Simulation summary

zirconium oxide (Pca2$_1$, orthorhombic), $\mathrm{Nb_{Zr}}$, 1 of 8 replaced | GGA-PBEsol (remark: doubtful) | largest single-site spin moment (m$_{max}$): 0.615 μB